Computed values

ordered Sn0.2Ge0.4Si0.4 (#44), neutral V_{Sn} (site 1 of 2), 30-atom supercell, referenced to the pure elements; PBEsol; ΔEf: 2.35 eV
CoCrAs2(100) surface (#31), thickness t = 10.4 Å; PBEsol+DMFT; largest screened d-shell local moment in the paramagnetic phase: 3.659 Bohr magnetons; max. instantaneous d moment: 3.859 Bohr magnetons
ordered In0.25Ga0.25Al0.5N (#112), neutral V_{Ga}, simulation box of 32 atoms; PBEsol; computed maximum gap around the Fermi energy: 1.163 eV; computed ε(lowest unoccupied) − ε(highest occupied): 0.000 eV
Pd2Co2Ni2Si2Ge (Pm); PBEsol; D(E) averaged from about 0.4 eV below to about 0.4 eV above EF: 0.819 states/eV per atom; mixing energy relative to Pd2Co2Ni2Ge3 and Pd2Co2Ni2Si3 in the Amm2 structure: -12.54 meV/atom
UPd2Al3 (P6/mmm), neutral Pd-on-U antisite, 36-atom cell, from the pure elements; HSE06 (remark: not the ground state; doubtful: it includes the strain energy of another functional's geometry); ΔEf: 1.98 eV
Ca2Rh4InSb3 (C222); r2SCAN+SOC; D(E) averaged from about 0.4 eV below to about 0.4 eV above EF: 0.556 states/eV per atom
SrIrZn2(10-10) surface (#194), thickness t = 11.2 Å; HSE06; D(E) averaged from about 0.2 eV below to about 0.2 eV above EF: 0.307 states/eV per atom
BaLa5Sb6 (#12), Zr_{La} (site 3 of 3), 1/15 substitution; SG4; D(E) averaged from about 0.4 eV below to about 0.4 eV above EF: 0.434 states/eV per atom
AgCu4(110) surface (#139), thickness t = 7.5 Å; PBEsol; work function φ: 4.60 eV
Cd3Hg2S2Te3 (Cm), (010) surface, 8.8 Å film; r²SCAN; CBM depth below vacuum: 4.14 eV
BaIr2GaSn(100) surface (#129), thickness t = 4.4 Å; PBEsol; work function φ: 2.97 eV
CaMgAgGa(110) surface (#216), thickness t = 4.9 Å; PBEsol; D(E) averaged from about 0.2 eV below to about 0.2 eV above EF: 0.504 states/eV per atom
Mn2AgAl3(110) surface (#123), thickness t = 7.8 Å; HSE06; computed Eg: 0.00 eV
Sc2TiB6 (#162), Lu_{Sc}, 1/12 substitution; r2SCAN+SOC; D(E) averaged from about 0.4 eV below to about 0.4 eV above EF: 0.255 states/eV per atom
orpiment (As2S3) (#14), Br_{S} (site 1 of 3), 1/24 substitution; r2SCAN+D3(BJ); lattice constant a: 4.185 angstrom; lattice constant b: 9.692 angstrom; c-axis length: 12.26 angstrom; mean dopant-site bond length (CN = 2): 2.780 angstrom; relative change in volume per atom: -0.551 %
ordered Hf0.5Ti1.5CN(110) surface (#99), thickness t = 10.9 Å; HSE06 (remark: doubtful: it includes the strain energy of another functional's geometry); specific surface energy: 1.35 J/m²
Mg3MnO4(100) surface (#139), thickness t = 8.5 Å; HSE06 (remark: not the ground state); total magnetic moment per atom: 0.62 μ_B/atom
Hf6TiN7 (I4/mmm), Zr substituting for Hf (site 1 of 3), 16.7% Zr; HSE12; D(E) averaged from about 0.4 eV below to about 0.4 eV above EF: 0.264 states/eV per atom
Cs3PtH5 (P4/mbm), Rb substituting for Cs (14-fold site), 1 in 12; HSE06; computed maximum gap around the Fermi energy: 3.136 eV; computed ε(lowest unoccupied) − ε(highest occupied): 3.136 eV
Nb8Au(100) surface (#139), thickness t = 9.7 Å; optB88-vdW; D(E) averaged from about 0.2 eV below to about 0.2 eV above EF: 1.286 states/eV per atom
Mg6YAg4 (#187), neutral V_{Mg} (13-fold site), simulation box of 33 atoms; HSE06; D(E) averaged from about 0.4 eV below to about 0.4 eV above EF: 0.370 states/eV per atom
Mg4IrNiIn2 (P-6m2); vdW-DF3-opt2; D(E) averaged from about 0.4 eV below to about 0.4 eV above EF: 0.492 states/eV per atom
langasite-type Ba3Ga3Si2NbO14; HISS; computed maximum gap around the Fermi energy: 6.083 eV; computed ε(lowest unoccupied) − ε(highest occupied): 6.083 eV
LiO8 (#2), Ca_{Li}, 1/4 substitution; TM (remark: doubtful: a missing or small moment may come from starting with too little spin, or none); D(E) averaged from about 0.4 eV below to about 0.4 eV above EF: 0.356 states/eV per atom